First-principles data

a single gas-phase pair of neutral H and Br atoms (lowest state found, classical two-body scattering using the repulsive portion of V(R), COM collision energy) was studied in scalar-relativistic PBE0 (remark: not checked against measurements), where its momentum-transfer cross section (at 100 eV) equals 0.922 Å², its momentum-transfer cross section (at 300 eV) equals 0.405 Å², its momentum-transfer cross section (at 1000 eV) equals 0.141 Å² and its momentum-transfer cross section (at 3000 eV) equals 0.0450 Å².